DFT results

| crystal | space group | system | functional | remark | result |
|---|---|---|---|---|---|
| Co | Fm-3m | adsorbed C* on the (111) facet, unreconstructed stepped (332) surface, 11.3 Å wide terraces, close-packed B steps with triangular microfacets, C adsorbed in hcp hollows at the terrace center every 7.3 Å parallel to the step, each bound to 3 terrace Co | r2SCAN+rVV10 on rescaled PBEsol geometries | - | C site moment, m(C) 0.2 μB |
| Zn2SnO4 (P4122) with a 6.25% Ti fraction on the Sn sublattice (7.7×10²⁰ cm⁻³) | - | neutral dopants on a regular lattice, r2SCAN cell of the dopant-free crystal, SOC off | r2SCAN | not checked against measurements | number of free carriers each dopant contributes to the host bands 0.00 |